First-principles data

Within DFT (r2SCAN), Zn2SnO4 (P4122) with Ta on 6.25% of the Zn sites (1.5×10²¹ cm⁻³) (periodic array of neutral dopants, site beside 6 O, at the undoped r2SCAN lattice, a competing form, site symmetry 2) (remark: not checked against measurements) is found to have an energy relative to the preferred form with site symmetry 1 of 0.32 eV, a ⟨dNN⟩ around Ta of 2.057 Å, a shortest bond length around Ta of 2.012 Å, a longest Ta nearest-neighbor bond length of 2.141 Å, a Ta off-centering distance of 0.01 Å and a magnetic moment per dopant atom of 0.93 μB.